Computed values

- a-HfO₂ with a surface OH coverage of 6.7 per nm², reaction Ru(tmm)(CO)3 → Ru(tmm)(CO)2* + CO (Ru(tmm)(CO)3 = tricarbonyl(trimethylenemethane)ruthenium) at a full inhibitor layer of (dimethylamino)trimethylsilane (bound by SiMe3(NMe2) + H* → SiC3H9* + C2H7N; 2.5 per nm²), 10 Pa gas pressure, 1.19 nm² cell: transition-state theory on rev-vdW-DF2//r2SCAN+rVV10 (remark: not checked against measurements; a higher saddle may lie on the way; an unconfirmed saddle; one patch of a glass that a learned potential made; the separated products may be too high; with estimated vibrations) log10 of the net rate per site in s⁻¹, ignoring competing reactions (150 °C) -30.6, log10 of the net rate per site in s⁻¹, ignoring competing reactions (250 °C) -24.9, log10 of the net rate per site in s⁻¹, ignoring competing reactions (350 °C) -20.9
- amorphous Si₃N₄, surface groups: 4.3 NH₂/nm² + 4.3 NH/nm², reaction N-H* + Ru(tmm)(CO)3 → N-Ru(CO)3(tmm·H)* (Ru(tmm)(CO)3 = tricarbonyl(trimethylenemethane)ruthenium) at a full inhibitor layer of butanoic acid (bound by nPrCOOH + NH2* → C4H7O2* + NH3; 4.3 per nm²), less one molecule per cell,, 10 Pa gas pressure, 1.16 nm² cell: transition-state theory on ωB97M-V//r2SCAN+rVV10 (remark: not checked against measurements; its edge-sharing tetrahedra may be unusually reactive; no saddle was found; one patch of a glass that a learned potential made; the product can fall back, so it assumes a further step that takes 1 s; the products lie above the transition state; the slab has a lower form; with estimated vibrations) log10 of the net rate per site in s⁻¹, ignoring competing reactions (150 °C) -26.6, log10 of the net rate per site in s⁻¹, ignoring competing reactions (250 °C) -24.1, log10 of the net rate per site in s⁻¹, ignoring competing reactions (350 °C) -22.4